Simulation summary

1. GePSe3 [P2_1/c]: HSE06@PBE calculated smallest direct gap 2.252 eV
2. YGaN2 [R-3m]: DFT-PBE mean electron mass 0.41 electron masses
3. Zn2PCl, freestanding sheet: PET-OMAD-S (machine-learned potential) mean in-plane Young's modulus of the sheet 45.97 N/m
4. CaMg2AsBi [P3m1]: DFT-PBE mean electron mass 0.08 electron masses
5. GeSb2Te4 [I-4m2]: DFT-PBE volume 32 Å³ per atom
6. VNb2WO8 [Pm], -3% uniaxial strain parallel to [100]: DFT-PBEsol lattice constant a 4.673 Å, lattice constant b 2.868 Å, lattice constant c 9.811 Å, density 6.928 g/cm³, mean distance to the nearest neighbour 1.965 Å, shortest distance from O to its first shell of neighbours 1.905 Å
7. Ge2BiSb3Se8 [C222]: DFT-r2SCAN volume 27 Å³ per atom
8. AlTiLa2S6 [P4/mmm]: MACE-MPA-0 (machine-learned potential) (remark: without LO-TO splitting) top optical phonon 398 cm⁻¹
9. AuPt [R-3m]: DFT-PBEsol bulk modulus 229 GPa
10. Al2Ir [P4/mmm], +1.5% [110] uniaxial strain, lateral dimensions fixed: DFT (LDA) calculated band gap 0.0 eV
11. ordered Ge0.25Sn0.75O [Cm]: DFT (LDA) calculated band gap 1.3 eV
12. LiH [Fm-3m], -2% isotropic strain within the (001) plane: GW (G₀W₀@PBE) calculated smallest direct gap 4.710 eV